crystal  space group  system  theory  shortest Ni–Sb bond length, q = 0 [angstrom]  Ni off-site displacement, q = 0 [angstrom]  shortest Ni–Sb bond length, q = -1 [angstrom]  Ni off-site displacement, q = -1 [angstrom]  shortest Ni–Sb bond length, q = -2 [angstrom]  Ni off-site displacement, q = -2 [angstrom]
ordered Ga0.5Al0.5Sb  P-4m2  substitutional Ni impurity at the Al site, ordered alloy  r2SCAN+rVV10  2.50  0.06  2.48  0.10  2.46  0.06